crystal	system	theory	remark	site-averaged O 1s CLS (12 sites, site BE minus mean O BE in the defect-free film) [eV]	O 1s chemical shift with respect to the average O 1s binding energy in the defect-free film, lowest of 12 sites [eV]	ΔBE(O 1s) relative to the O mean in the defect-free film (max of 12 sites) [eV]
amorphous In-Ga-Zn-O (In:Ga:Zn = 5:1:6)	O atom (of those within 4 Å) whose 1s level changes most at an O vacancy holding one H (charge +1)	r²SCAN ΔSCF	not checked against measurements; a learned potential made the glass; without the cell's charged background, about 0.2 eV higher per unit of positive charge; some sites include a lasting rearrangement of the glass	0.11	-0.67	0.78